Relaxed structures from a DFT study of these cases:
- tricarbonyl(trimethylenemethane)ruthenium adsorbed on a full inhibitor layer of (dimethylamino)dimethyl(octyl)silane (bound by SiMe2(nOct)(NMe2) + H* → SiC10H23* + C2H7N; 2.8 per nm²) on amorphous SiO2 with 4.1 OH per nm²
- the reaction O-H* + Ru(tmm)(CO)3 → O-Ru(CO)3(tmm·H)* (Ru(tmm)(CO)3 = tricarbonyl(trimethylenemethane)ruthenium) at a full inhibitor layer of (dimethylamino)dimethyl(octyl)silane (bound by SiMe2(nOct)(NMe2) + H* → SiC10H23* + C2H7N; 2.8 per nm²) on amorphous SiO2 with 4.1 OH per nm²
- the reaction Ru(tmm)(CO)3 → Ru(tmm)(CO)2* + CO (Ru(tmm)(CO)3 = tricarbonyl(trimethylenemethane)ruthenium) at a full inhibitor layer of (dimethylamino)dimethyl(octyl)silane (bound by SiMe2(nOct)(NMe2) + H* → SiC10H23* + C2H7N; 2.8 per nm²) on amorphous SiO2 with 4.1 OH per nm²
- tricarbonyl(trimethylenemethane)ruthenium adsorbed on a full inhibitor layer of (dimethylamino)dimethyl(octyl)silane (bound by SiMe2(nOct)(NMe2) + H* → SiC10H23* + C2H7N; 2.8 per nm²), less one molecule per cell, on amorphous SiO2 with 4.1 OH per nm²
- the reaction O-H* + Ru(tmm)(CO)3 → O-Ru(CO)3(tmm·H)* (Ru(tmm)(CO)3 = tricarbonyl(trimethylenemethane)ruthenium) at a full inhibitor layer of (dimethylamino)dimethyl(octyl)silane (bound by SiMe2(nOct)(NMe2) + H* → SiC10H23* + C2H7N; 2.8 per nm²), less one molecule per cell, on amorphous SiO2 with 4.1 OH per nm²
- the reaction Ru(tmm)(CO)3 → Ru(tmm)(CO)2* + CO (Ru(tmm)(CO)3 = tricarbonyl(trimethylenemethane)ruthenium) at a full inhibitor layer of (dimethylamino)dimethyl(octyl)silane (bound by SiMe2(nOct)(NMe2) + H* → SiC10H23* + C2H7N; 2.8 per nm²), less one molecule per cell, on amorphous SiO2 with 4.1 OH per nm²

They can include metastable forms and reference structures, such as a clean host or a free molecule. Learned potentials proposed many of the starting structures, and made any amorphous part.

A slab (C47H106O63RuSi33), relaxed in r2SCAN+rVV10 with the first 34 atoms held:
250
Lattice="12.0481 0 0 -0.1842 12.0409 0 0 0 35" pbc="T T F"
H 6.495 8.504 6
H 1.397 2.37 6.221
H 5.891 4.253 6.189
H 11.44 11.547 6.236
O 0.269 11.591 6.618
O 0.771 2.226 6.933
O 8.161 3.645 7.092
H 10.633 4.226 7.212
Si 6.606 3.958 7.436
Si 6.571 8.685 7.449
Si 0.771 0.764 7.654
O 7.192 10.182 7.743
H 2.94 4.14 7.884
Si 9.444 3.98 8.027
O 5.941 2.668 8.148
O 7.549 7.546 8.092
O 5.076 8.57 8.086
O 2.237 0.405 8.21
O 6.488 5.182 8.481
O 9.145 0.083 8.704
O 11.695 0.874 8.784
O 9.067 5.368 8.81
O 3.884 10.753 8.875
O 9.703 2.679 8.951
Si 7.654 6.183 8.968
Si 7.948 10.878 9.001
Si 3.326 0.06 9.346
Si 10.2 1.178 9.301
Si 4.285 9.267 9.312
O 8.806 9.659 9.647
O 2.968 8.441 9.835
O 6.863 11.426 10.101
O 5.329 9.28 10.562
O 2.308 11.819 10.685
Si 3.004 4.291 9.33
O 3.013 5.888 9.454
O 4.475 1.162 9.663
Si 5.364 2.517 9.671
O 4.371 3.739 9.991
O 1.787 3.596 10.151
O 7.306 6.44 10.526
Si 2.856 7.017 10.565
O 6.524 2.646 10.82
O 10.316 1.084 10.909
Si 9.206 9.468 11.208
O 1.411 6.793 11.267
O 10.704 9.973 11.456
O 11.721 3.239 11.577
O 4.142 7.02 11.569
Si 1.288 3.307 11.669
O 9 7.959 11.722
Si 7.101 11.463 11.709
O 9.037 3.148 11.831
Si 4.962 8.397 11.907
Si 10.447 2.324 11.959
Si 7.583 2.443 12.037
Si 7.657 7.082 11.961
Si 1.991 0.292 12.127
O 7.875 0.86 12.097
O 8.207 10.371 12.088
O 1.964 1.923 12.218
O 0.306 11.816 12.321
O 6.403 7.989 12.508
O 1.684 4.575 12.633
Si 1.16 6.121 12.725
O 5.851 11.199 12.705
O 3.943 9.232 12.844
Si 11.427 10.582 12.762
O 7.954 5.991 13.104
O 11.69 6.171 13.292
O 0.278 9.35 13.304
O 2.714 11.61 13.264
O 10.737 1.784 13.449
O 7.096 2.805 13.554
O 1.952 7.154 13.718
O 10.362 11.203 13.824
Si 3.332 10.266 13.931
Si 1.152 8.453 14.334
Si 5.932 11.215 14.353
Si 10.268 0.634 14.491
Si 8.291 6.224 14.686
O 6.178 0.699 14.842
O 8.721 0.979 14.805
Si 7.339 1.811 14.834
Si 11.245 6.535 14.84
O 9.71 7.004 14.806
H 7.19 9.396 14.819
H 4.366 5.878 14.922
O 2.274 9.474 14.884
O 7.158 10.354 14.944
O 4.519 10.688 14.918
H 2.171 3.844 15.198
H 0.905 2.615 15.345
O 7.148 7.186 15.321
O 0.103 7.802 15.377
H 5.439 4.592 15.485
O 8.517 4.84 15.462
H 7.847 4.203 15.753
O 11.514 5.289 15.79
C 4.899 5.49 15.797
O 11.075 0.712 15.878
C 1.522 3.323 15.906
H 10.632 9.571 15.932
O 7.181 2.639 16.222
H 4.262 8.55 16.183
H 1.367 11.31 16.373
H 4.144 5.18 16.524
Si 6.014 6.813 16.492
H 2.163 2.743 16.575
H 9.19 10.233 16.691
C 10.268 10.087 16.817
Si 0.448 4.505 16.858
C 5.034 8.322 16.915
H 5.668 9.205 17.02
H 4.333 1.761 17.13
H 7.785 11.963 17.146
H 2.237 6.184 17.176
Si 11.122 11.703 17.156
C 0.924 11.576 17.339
H 6.071 11.638 17.389
H 1.462 0.556 17.548
H 10.679 2.973 17.466
H 8.765 7.403 17.591
Si 6.718 2.001 17.724
H 10.409 9.421 17.673
H 3.457 10.45 17.696
C 7.103 0.178 17.757
H 4.662 3.358 17.829
H 7.441 5.3 17.757
C 1.495 5.713 17.834
C 4.892 2.292 17.904
H 4.536 8.154 17.874
C 11.366 3.609 18.026
C 6.975 6.26 17.989
H 0.874 6.531 18.221
H 1.191 9.593 18.168
C 8.08 7.227 18.43
C 1.442 10.63 18.424
H 9.704 1.014 18.49
H 2.632 4.043 18.637
H 10.78 4.321 18.615
C 2.948 10.763 18.615
C 10.545 0.357 18.718
H 11.924 2.978 18.72
H 8.678 3.119 18.697
H 7.659 8.208 18.685
H 3.187 11.828 18.73
H 6.285 6.075 18.822
H 7.127 11.894 18.779
H 4.537 1.943 18.879
C 7.659 2.919 19.049
C 2.189 4.983 18.992
H 4.043 6.08 18.979
H 10.747 7.589 19.081
H 5.534 10.216 19.133
H 7.195 3.902 19.169
H 11.247 0.927 19.33
H 9.977 11.579 19.331
H 9.177 5.651 19.377
H 0.94 10.836 19.381
C 8.874 6.68 19.611
H 3.416 8.92 19.638
H 1.436 4.686 19.733
C 3.272 5.785 19.703
C 3.513 10 19.806
C 10.112 7.486 19.972
H 1.343 1.227 20.071
H 2.84 6.717 20.085
C 4.973 10.354 20.062
H 9.827 8.505 20.265
H 5.044 11.428 20.293
H 8.204 1.273 20.366
C 7.72 2.254 20.428
H 4.382 4.1 20.469
H 8.216 6.6 20.487
H 7.657 9.936 20.472
H 0.678 7.878 20.562
H 2.966 0.624 20.684
H 2.915 10.215 20.7
H 6.704 2.071 20.807
H 11.224 5.829 20.768
C 2.055 1.174 20.886
C 3.901 5.01 20.853
H 5.652 8.494 20.884
H 9.493 3.296 21.031
H 5.793 6.031 21.088
C 10.923 6.838 21.087
C 5.655 9.555 21.162
H 0.062 2.876 21.42
C 8.483 3.119 21.426
C 7.093 9.999 21.412
H 8.01 4.109 21.481
H 3.101 4.664 21.516
C 0.121 7.627 21.474
C 4.896 5.809 21.682
H 7.104 11.058 21.698
C 2.088 2.223 21.853
H 4.454 6.778 21.939
H 11.869 8.584 21.921
O 10.381 11.498 21.935
H 1.338 5.931 21.963
H 10.278 6.696 21.963
H 5.08 9.627 22.094
C 0.819 2.784 22.192
H 7.799 8.112 22.206
C 11.371 11.951 22.29
C 1.045 6.879 22.432
C 7.791 9.169 22.481
H 1.968 7.452 22.565
H 8.824 9.485 22.628
H 5.687 4.098 22.735
H 3.901 1.475 22.781
H 9.014 1.522 22.771
C 8.587 2.531 22.826
Ru 1.158 0.672 22.887
C 2.967 1.996 22.958
H 0.767 3.511 22.995
C 5.299 5.099 22.968
H 7.264 5.929 23.216
C 1.865 11.048 23.178
H 7.581 2.413 23.251
H 10.443 3.478 23.325
H 7.274 9.254 23.441
O 2.414 10.062 23.373
H 4.399 4.941 23.577
H 11.591 5.957 23.715
H 2.961 2.699 23.781
C 9.437 3.39 23.752
H 9.031 4.409 23.777
C 6.329 5.865 23.786
C 0.425 6.596 23.795
H 5.988 6.897 23.92
H 0.115 7.524 24.284
H 1.134 6.097 24.458
C 0.677 0.902 24.722
H 6.889 4.182 25.028
C 6.592 5.227 25.142
H 9.936 1.834 25.156
C 9.544 2.858 25.173
H 8.543 2.788 25.616
H 11.443 3.734 25.657
H 7.386 5.74 25.688
O 0.445 1.046 25.833
H 5.693 5.247 25.763
H 10.071 4.764 26.007
C 10.424 3.727 26.062
C 10.448 3.271 27.513
H 10.802 2.242 27.593
H 9.447 3.313 27.949
H 11.103 3.898 28.12

A slab (C47H106O63RuSi33), relaxed in r2SCAN+rVV10 with the first 34 atoms held:
250
Lattice="12.0481 0 0 -0.1842 12.0409 0 0 0 35" pbc="T T F"
H 6.495 8.504 6
H 1.397 2.37 6.221
H 5.891 4.253 6.189
H 11.44 11.547 6.236
O 0.269 11.591 6.618
O 0.771 2.226 6.933
O 8.161 3.645 7.092
H 10.633 4.226 7.212
Si 6.606 3.958 7.436
Si 6.571 8.685 7.449
Si 0.771 0.764 7.654
O 7.192 10.182 7.743
H 2.94 4.14 7.884
Si 9.444 3.98 8.027
O 5.941 2.668 8.147
O 7.549 7.546 8.092
O 5.076 8.57 8.086
O 2.237 0.405 8.21
O 6.488 5.182 8.481
O 9.145 0.083 8.704
O 11.695 0.874 8.784
O 9.067 5.368 8.81
O 3.884 10.753 8.875
O 9.703 2.679 8.951
Si 7.654 6.183 8.968
Si 7.948 10.878 9.001
Si 3.326 0.06 9.346
Si 10.2 1.178 9.301
Si 4.285 9.267 9.312
O 8.806 9.659 9.647
O 2.968 8.441 9.835
O 6.863 11.426 10.101
O 5.329 9.28 10.562
O 2.308 11.819 10.685
Si 3.011 4.299 9.329
O 3.028 5.896 9.451
O 4.473 1.162 9.661
Si 5.364 2.515 9.671
O 4.375 3.741 9.989
O 1.792 3.62 10.158
O 7.318 6.432 10.538
Si 2.86 7.019 10.568
O 6.516 2.63 10.827
O 10.31 1.082 10.905
Si 9.207 9.461 11.207
O 1.416 6.791 11.266
O 10.705 9.97 11.444
O 11.71 3.253 11.539
O 4.142 7.025 11.576
Si 1.276 3.322 11.668
O 8.999 7.954 11.73
Si 7.107 11.457 11.708
O 9.026 3.157 11.797
Si 10.439 2.341 11.929
Si 4.958 8.405 11.91
Si 7.586 2.435 12.034
Si 7.652 7.082 11.978
Si 1.983 0.304 12.12
O 7.884 0.851 12.108
O 8.211 10.366 12.087
O 1.955 1.937 12.209
O 0.292 11.84 12.298
O 6.399 7.998 12.512
O 1.642 4.582 12.653
Si 1.138 6.135 12.726
Si 11.429 10.596 12.742
O 5.855 11.186 12.697
O 3.934 9.247 12.837
O 7.925 6.02 13.16
O 11.655 6.23 13.26
O 0.31 9.381 13.266
O 2.701 11.624 13.263
O 10.725 1.809 13.417
O 7.131 2.793 13.561
O 1.927 7.159 13.731
O 10.359 11.211 13.805
Si 3.325 10.28 13.927
Si 1.145 8.48 14.322
Si 5.943 11.187 14.343
Si 10.31 0.653 14.467
Si 8.264 6.238 14.745
O 6.235 0.665 14.833
Si 7.372 1.798 14.84
Si 11.244 6.573 14.821
O 8.78 1.003 14.873
O 9.697 6.992 14.856
H 7.167 9.349 14.853
O 2.278 9.48 14.881
O 7.155 10.312 14.939
O 4.516 10.704 14.908
O 7.15 7.213 15.415
O 0.056 7.875 15.353
O 8.473 4.856 15.534
H 4.359 5.833 15.513
O 11.635 5.317 15.718
O 11.239 0.746 15.771
H 7.796 4.212 15.793
H 2.108 3.547 16.01
H 0.645 2.557 16.075
H 5.546 4.645 16.054
O 7.125 2.627 16.212
C 5.016 5.555 16.343
H 4.388 8.661 16.294
H 10.509 9.626 16.361
C 1.262 3.258 16.641
H 9.083 10.632 16.597
H 1.555 11.86 16.615
Si 6.159 6.976 16.745
H 4.322 1.27 16.793
C 5.16 8.502 17.046
H 0.981 10.258 17.004
C 10.069 10.393 17.004
Si 0.273 4.758 17.112
H 5.776 9.402 17.091
H 4.38 5.309 17.198
H 2.172 6.33 17.163
Si 11.197 11.865 17.151
C 0.928 11.305 17.324
H 4.225 2.921 17.418
H 6.474 11.58 17.405
H 1.665 2.726 17.507
C 4.663 1.936 17.589
H 8.257 0.227 17.664
Si 6.519 2.006 17.667
H 10.232 3.651 17.757
H 8.978 7.77 17.78
C 1.401 6.04 17.889
C 7.21 0.303 17.956
H 4.658 8.402 18.011
H 9.918 9.949 17.989
H 7.727 5.673 18.113
H 0.842 6.956 18.118
H 3.537 11.032 18.075
C 10.877 4.396 18.228
C 7.213 6.628 18.249
H 10.29 5.312 18.341
H 9.926 1.365 18.462
H 4.268 1.553 18.535
C 10.911 0.913 18.59
H 8.083 3.591 18.63
C 8.258 7.689 18.604
H 11.631 1.726 18.698
H 7.795 8.68 18.693
H 2.7 9.629 18.699
C 1.524 11.424 18.729
H 6.436 4.072 18.947
C 2.857 10.701 18.871
H 7.149 0.058 19.021
H 1.848 0.443 18.977
C 7.111 3.207 18.961
H 2.534 4.523 18.953
H 6.531 6.482 19.1
H 3.919 6.567 19.14
H 11.153 4.042 19.224
C 2.05 5.487 19.164
H 10.889 8.173 19.26
H 10.898 0.338 19.518
H 5.496 10.516 19.507
H 0.828 11.031 19.483
C 3.078 6.401 19.824
H 1.267 5.264 19.901
H 9.322 6.311 19.865
C 9.007 7.36 19.894
H 2.631 7.388 20.001
C 10.229 8.233 20.137
H 9.926 9.286 20.218
C 3.513 10.915 20.228
H 4.745 9.15 20.297
H 7.947 1.859 20.438
H 0.992 2.132 20.358
C 7.255 2.709 20.401
C 4.87 10.238 20.363
H 3.635 11.994 20.402
H 8.319 7.435 20.747
H 0.882 8.488 20.65
H 6.294 2.336 20.782
H 8.697 4.218 20.874
H 7.589 10.261 20.908
H 4.057 4.858 20.969
H 2.842 10.56 21.021
H 2.679 2.036 21.085
C 3.58 5.833 21.144
C 1.634 2.289 21.215
C 7.775 3.814 21.314
H 7.061 4.649 21.316
H 11.281 6.782 21.333
H 5.465 6.872 21.336
C 11.021 7.85 21.38
C 0.251 8.67 21.529
H -0.005 9.736 21.5
H 11.243 3.314 21.55
H 6.863 8.858 21.663
C 5.597 10.585 21.654
H 5.698 11.677 21.732
H 2.713 5.629 21.784
C 6.974 9.944 21.759
C 4.534 6.743 21.903
H 4.087 7.741 21.985
O 10.43 11.792 21.959
C 1.278 3.291 22.167
H 10.384 7.972 22.264
C 11.453 0.389 22.409
C 11.922 3.451 22.385
H 4.986 10.28 22.513
H 8.788 2.558 22.736
C 8.06 3.381 22.743
H 2.028 8.861 22.726
C 1.045 8.384 22.801
H 1.234 7.305 22.876
Ru 0.752 1.528 23.141
H 9.477 4.95 23.102
H 8.674 9.804 23.112
C 7.689 10.274 23.062
H 7.149 2.975 23.201
H 11.588 4.111 23.173
H 5.338 5.251 23.241
H 7.833 11.352 23.166
H 3.139 3.102 23.266
C 4.847 6.232 23.303
C 2.081 3.32 23.35
C 2.076 0.193 23.497
C 8.599 4.521 23.599
H 7.856 5.328 23.635
H 6.679 7.317 23.622
O 2.714 11.467 23.707
H 3.901 6.064 23.836
H 7.108 9.932 23.922
H 0.156 9.954 24.002
C 5.71 7.185 24.119
H 5.239 8.175 24.124
C 0.351 8.879 24.065
H 1.796 3.985 24.157
H 11.441 8.383 24.226
H 11.008 5.969 24.445
C 0.046 1.575 24.916
H 9.642 3.247 24.981
C 8.946 4.094 25.019
H 0.964 8.706 24.952
H 8.039 3.714 25.502
H 11.637 4.726 25.536
C 10.968 5.589 25.47
C 5.917 6.707 25.549
H 6.391 5.722 25.569
H 8.904 6.085 25.838
C 9.552 5.202 25.879
O 11.692 1.637 25.986
H 11.371 6.369 26.118
H 4.961 6.622 26.071
H 6.549 7.392 26.118
H 9.562 4.878 26.923

A slab (C47H106O63RuSi33), relaxed in r2SCAN+rVV10 with the first 34 atoms held:
250
Lattice="12.0481 0 0 -0.1842 12.0409 0 0 0 35" pbc="T T F"
H 6.495 8.504 6
H 1.397 2.37 6.221
H 5.891 4.253 6.189
H 11.44 11.547 6.236
O 0.269 11.591 6.618
O 0.771 2.226 6.933
O 8.161 3.645 7.092
H 10.633 4.226 7.212
Si 6.606 3.958 7.436
Si 6.571 8.685 7.449
Si 0.771 0.764 7.654
O 7.192 10.182 7.743
H 2.94 4.14 7.884
Si 9.444 3.98 8.027
O 5.941 2.668 8.148
O 7.549 7.546 8.092
O 5.076 8.57 8.086
O 2.237 0.405 8.21
O 6.488 5.182 8.481
O 9.145 0.083 8.704
O 11.695 0.874 8.784
O 9.067 5.368 8.81
O 3.884 10.753 8.875
O 9.703 2.679 8.951
Si 7.654 6.183 8.968
Si 7.948 10.878 9.001
Si 3.326 0.06 9.346
Si 10.2 1.178 9.301
Si 4.285 9.267 9.312
O 8.806 9.659 9.647
O 2.968 8.441 9.835
O 6.863 11.426 10.101
O 5.329 9.28 10.562
O 2.308 11.819 10.685
Si 3.002 4.289 9.33
O 3.003 5.886 9.457
O 4.474 1.163 9.663
Si 5.364 2.518 9.671
O 4.371 3.741 9.99
O 1.787 3.588 10.15
O 7.308 6.437 10.529
Si 2.852 7.018 10.567
O 6.525 2.648 10.816
O 10.317 1.082 10.909
Si 9.207 9.468 11.209
O 1.407 6.797 11.27
O 10.706 9.968 11.461
O 11.723 3.235 11.578
O 4.141 7.019 11.567
Si 1.29 3.303 11.669
O 8.997 7.959 11.722
Si 7.101 11.463 11.708
O 9.04 3.148 11.826
Si 4.958 8.398 11.905
Si 10.448 2.321 11.96
Si 7.585 2.445 12.032
Si 7.652 7.086 11.964
Si 1.992 0.289 12.128
O 7.873 0.861 12.097
O 8.21 10.375 12.087
O 1.966 1.921 12.22
O 0.306 11.814 12.32
O 6.4 7.995 12.506
O 1.685 4.575 12.628
Si 1.159 6.12 12.727
O 5.848 11.199 12.699
O 3.935 9.232 12.839
Si 11.428 10.582 12.766
O 7.937 6.009 13.124
O 11.691 6.161 13.302
O 0.28 9.352 13.314
O 2.713 11.606 13.266
O 10.734 1.783 13.452
O 7.103 2.813 13.549
O 1.952 7.152 13.72
O 10.363 11.206 13.826
Si 3.333 10.263 13.933
Si 1.155 8.45 14.34
Si 5.933 11.221 14.346
Si 10.266 0.635 14.497
Si 8.279 6.26 14.702
O 6.172 0.709 14.825
O 8.717 0.979 14.809
Si 7.337 1.816 14.827
Si 11.239 6.536 14.846
O 9.71 7.02 14.806
H 7.202 9.412 14.828
O 2.282 9.465 14.89
O 7.169 10.373 14.936
O 4.525 10.684 14.913
H 4.296 6.116 15.025
H 2.226 3.938 15.191
H 0.979 2.689 15.336
O 7.158 7.249 15.341
O 0.106 7.797 15.381
H 5.342 4.781 15.52
O 8.489 4.883 15.494
H 7.823 4.224 15.741
O 11.489 5.29 15.805
O 11.072 0.711 15.886
C 1.584 3.407 15.898
C 4.842 5.688 15.872
H 10.62 9.583 15.889
O 7.177 2.653 16.207
H 4.369 8.779 16.416
H 1.406 11.249 16.411
H 2.232 2.838 16.569
H 4.102 5.384 16.616
Si 6.047 6.935 16.555
H 9.212 10.222 16.726
C 10.294 10.075 16.802
Si 0.482 4.558 16.858
H 2.151 6.362 17.099
C 5.206 8.51 17.058
H 5.903 9.351 17.067
H 7.573 11.885 17.125
Si 11.143 11.69 17.152
H 4.332 2.078 17.27
C 0.947 11.6 17.342
H 5.841 11.741 17.431
H 1.466 0.601 17.459
H 10.857 2.892 17.521
H 8.826 7.402 17.569
H 10.472 9.386 17.632
Si 6.752 2.052 17.732
H 7.457 5.34 17.739
C 6.941 0.197 17.758
C 1.481 5.837 17.791
H 4.872 3.626 17.942
H 3.513 10.555 17.916
C 4.984 2.542 18.016
C 7.023 6.303 18.012
C 11.482 3.609 18.057
H 4.821 8.392 18.074
H 0.811 6.606 18.196
C 8.159 7.245 18.425
H 1.234 9.709 18.363
C 1.455 10.772 18.524
H 9.547 0.617 18.584
H 8.912 2.768 18.636
H 2.822 4.307 18.559
H 10.832 4.276 18.629
C 10.574 0.282 18.738
H 7.764 8.237 18.681
H 0.056 3.055 18.765
H 3.961 6.532 18.827
C 2.95 10.957 18.766
H 6.964 11.91 18.779
H 3.164 12.034 18.779
C 2.285 5.192 18.926
H 6.351 6.115 18.86
H 4.635 2.236 19.007
C 7.876 2.854 18.98
H 7.661 3.925 18.987
H 10.843 7.589 19.001
H 11.125 1.099 19.205
H 9.281 5.68 19.368
H 0.917 11.057 19.44
H 10.348 11.496 19.452
C 3.283 6.133 19.588
C 8.977 6.71 19.593
H 1.596 4.816 19.693
H 5.549 10.276 19.671
C 10.216 7.537 19.9
H 2.741 6.998 19.99
H 3.358 9.248 20.027
H 9.923 8.57 20.127
C 3.443 10.342 20.07
H 1.448 1.586 20.2
H 4.743 4.702 20.288
H 7.757 10.371 20.261
H 4.998 11.816 20.294
C 7.771 2.343 20.421
C 4.878 10.728 20.409
H 8.016 1.275 20.475
H 8.342 6.645 20.488
H 0.733 8.103 20.492
C 4.089 5.481 20.704
H 3.029 0.876 20.814
H 6.738 2.441 20.784
H 11.398 5.972 20.783
H 5.619 7.001 20.848
H 2.778 10.657 20.884
C 2.169 1.504 21.006
H 9.739 2.938 21.024
C 11.041 6.977 21.051
H 8.531 4.193 21.199
H 7.592 8.918 21.242
C 8.704 3.119 21.344
C 7.775 9.996 21.287
H 3.405 4.962 21.386
C 0.186 7.856 21.41
H 0.337 3.386 21.495
C 4.91 6.479 21.506
H 8.786 10.149 21.669
H 11.87 8.813 21.81
C 5.298 10.33 21.818
C 2.305 2.581 21.934
H 10.394 6.845 21.926
H 4.233 7.252 21.889
H 5.156 9.252 21.942
H 1.554 6.301 21.972
O 10.558 0.173 22.111
H 6.877 11.77 22.118
C 6.741 10.683 22.172
C 1.091 3.259 22.264
H 6.362 5.1 22.312
C 1.147 7.22 22.411
C 11.585 0.538 22.46
H 4.624 10.808 22.537
H 1.999 7.891 22.563
C 5.655 5.857 22.678
C 8.566 2.798 22.825
H 4.056 1.709 22.871
H 7.193 7.34 22.933
Ru 1.252 1.156 23.031
H 8.708 1.725 22.994
C 3.175 2.317 23.038
H 1.103 4.012 23.043
H 7.544 3.028 23.155
H 6.923 10.406 23.215
H 10.578 3.364 23.329
H 4.935 5.318 23.309
C 1.757 11.452 23.407
H 9.414 4.663 23.463
C 6.398 6.879 23.531
C 9.559 3.592 23.664
H 11.766 6.154 23.665
O 2.154 10.407 23.653
H 3.242 3.047 23.835
C 0.51 6.9 23.758
H 5.71 7.689 23.797
H 0.069 7.796 24.204
H 1.248 6.512 24.463
H 7.674 5.459 24.558
C 0.772 1.512 24.846
C 6.99 6.276 24.797
C 9.459 3.342 25.162
H 9.736 2.303 25.38
H 6.205 5.869 25.439
H 7.545 7.016 25.377
H 8.416 3.449 25.486
H 11.371 4.209 25.629
H 10.025 5.318 25.776
O 0.514 1.742 25.937
C 10.335 4.286 25.977
C 10.273 4.01 27.472
H 10.615 2.997 27.696
H 9.25 4.105 27.844
H 10.898 4.704 28.036
